TiN(100) (clean surface), O atom (bonded to C, and to Ti of the surface; O-C 1.22 Å, O-surface Ti 2.14 Å; one of 2 alike) of intact adsorbed tricarbonyl(2,3-dimethylbutadiene)ruthenium, surface coverage 0.86 nm⁻² / r²SCAN+rVV10 / z coordinate relative to the highest non-hydrogen atom of the slab without adsorbate 2.1 Å
α-cristobalite SiO2(101) with 4.9 single silanols per nm², N atom (in C4H13MoN2; bonded to 2 C and Mo; N-C 1.45 to 1.46 Å, N-Mo 1.89 Å) of the adsorbed product of the step O-Mo(NMe2)3* → O-MoH(NMe2)2* + MeN=CH2 (earlier: Mo(NMe2)4 binds at O-H and loses NMe2 as HNMe2), coverage 0.61 per nm² / r²SCAN+rVV10 (remark: not fully relaxed in its magnetic state; the product may have lower forms) / z coordinate relative to the highest non-hydrogen atom of the slab without adsorbate 2.8 Å